Formula	Method	Remark	Result
Co(111) (Fm-3m) on an Ag3AsS3(11-20) (R3c) substrate	r2SCAN+rVV10	this method failed a lab check: work of separation	interfacial work of separation 1.88 J m-2
monolayer PbBi2Te4 stacked on monolayer SnSe2	r2SCAN+rVV10	-	binding energy per unit area 13.4 meV/Å^2; interface spacing 3.49 angstrom; potential step due to the interface dipole -0.124 eV
AlGaAs2(100) (P-4m2) [zincblende (110)] with a Sr3V2O8(01-15) (R-3m) overlayer, coincidence cell 2	r2SCAN+rVV10 with HSE06 band edges	-	VBO (film relative to the substrate) -3.83 eV; CBO (film relative to the substrate) -0.346 eV
AgAuF4(110) (I4/mcm) on a GaAs(110) (F-43m) substrate	r2SCAN+rVV10	-	interfacial work of separation 0.725 J m-2; shortest interatomic distance across the interface 2.06 angstrom; interface dipole potential step ΔV -0.00142 eV
ZrRu(110) (Pm-3m) on a SrO2(001) (I4/mmm) substrate	r2SCAN+rVV10	-	shortest interatomic distance across the interface 1.97 angstrom; interface dipole potential step ΔV 0.573 eV
Fm-3m Al(111) on P2/c ScNbO4(110)	r2SCAN+rVV10 with HSE06 band edges	this method failed a lab check: a barrier's change between two metals on one substrate	n-type SBH 0.741 eV; p-type SBH 4.40 eV
AlInAs2(100) (P-4m2) [zincblende (110)] on a ScNiSb(110) (F-43m) substrate	r2SCAN+rVV10	-	interfacial work of separation 2.06 J m-2; shortest interatomic distance across the interface 2.45 angstrom; interface dipole potential step ΔV 0.309 eV
bilayer ZrNCl	r2SCAN+rVV10	-	work of adhesion 0.242 J m-2; shear stiffness K_s 11.4 GPa/nm; spacing between the closest atomic planes of the two layers 3.01 angstrom